| Formula | Symmetry | Method | Result | lab value |
|---|---|---|---|---|
| InGeSe | R$\bar{3}$m, rhombohedral | r2SCAN+rVV10 | mean atoms-in-molecules (AIM) charge on In 0.88 e; mean atoms-in-molecules (AIM) charge on Ge -0.11 e; mean atoms-in-molecules (AIM) charge on Se -0.77 e | - |
| MnSiO$_{3}$ | C2/c, monoclinic | r2SCAN+U | bulk modulus B$_{0}$ 93 GPa | bulk modulus = 88 GPa (clinopyroxene HP-C2/c, high-pressure phase) |
| RbKTlCl$_{3}$ | P2$_{1}$/m, monoclinic | hybrid DFT (HSE06) | computed bandgap energy 4.0 eV | - |
| Rb$_{3}$TlOs$_{2}$O$_{8}$ | P$\bar{3}$m1, trigonal | DFT (r2SCAN) | computed bandgap energy 1.2 eV | - |
| Sr$_{2}$CaPt$_{4}$In$_{3}$ | P$\bar{4}$m2, tetragonal | DFT (r2SCAN) | V$_{zz}$(Sr) 1.42 ×10²¹ V/m²; EFG asymmetry parameter η at the Sr site 0.89; absolute value of eQV_zz/h at the strontium nucleus 10.4 MHz; highest pure quadrupole resonance frequency of strontium 1.62 MHz; V$_{zz}$(Ca) 2.48 ×10²¹ V/m²; EFG asymmetry parameter η at the Ca site 0.00 | - |
| Cs$_{2}$Y$_{2}$PaS$_{6}$ | C2/m, monoclinic | r2SCAN+rVV10 | volume per atom 31 Å3/atom | - |
| Eu$_{8}$(CN)(CN$_{2}$)$_{3}$I$_{9}$ | P3m1, trigonal | r2SCAN+rVV10 | E above hull 4 meV/atom; E$_{coh}$ 4.83 eV atom⁻¹; density 5.63 g/cm^3; formation energy E$_{f}$ calculated with spin–orbit coupling (SOC) -1.370 eV atom⁻¹ | - |
| Sr$_{6}$IrPd | C2/m, monoclinic | r2SCAN+rVV10 | intensity reflection coefficient at 450 nm 39 %; intensity reflection coefficient at 550 nm 55 %; intensity reflection coefficient at 633 nm 55 %; intensity reflection coefficient at 650 nm 55 % | - |